First-principles data

With r2SCAN+rVV10, we obtain for chalcopyrite MgSnSb₂ a volume of 34.3 Å³/atom.

With r2SCAN+rVV10, we obtain for V2P4S13 (P-1) an elastic constant (C45) of -1.0 GPa, an elastic constant (C46) of 8.0 GPa and an elastic constant (C56) of -1.0 GPa.

With HSE, we obtain for LiGaI₃ (P2₁/m) a calculated band gap of 3.26 eV.

With r2SCAN+rVV10, we obtain for Cs2Na2NpTe4 (C2/m) an electron density of states mass of 8.0 m_e, an effective density of conduction states at 300 K of 5.6e+20 per cm³, a distance to the next conduction band of its spin of 0.00 eV, a hole mass of 3.4 m_e, a hole density of states mass of 5.5 m_e and an effective density of valence states at 300 K of 3.3e+20 per cm³.